* HfWSSe3 in P3m1: r2SCAN+rVV10 density of states within about 0.2 eV of the Fermi level 0.200 states/eV per atom